First-principles data

| crystal | symmetry | functional | result |
|---|---|---|---|
| OsCdPb₂O₆ | P2₁/c | r2SCAN meta-GGA | ρλ along the worst axis 62.8 ×10⁻¹⁶ Ω m²; spin polarisation of the current 100 % |
| YNiB4 | Cmmm | r2SCAN meta-GGA | ρλ along the worst axis 21.5 ×10⁻¹⁶ Ω m² |
| Sn₃AgCu₄La₂ | P4̄m2 | r2SCAN meta-GGA | ρλ along the worst axis 31.2 ×10⁻¹⁶ Ω m² |
| RuGdC₂ | Cmcm | r2SCAN meta-GGA | ρλ along the worst axis 55.4 ×10⁻¹⁶ Ω m²; spin polarisation of the current 7 % |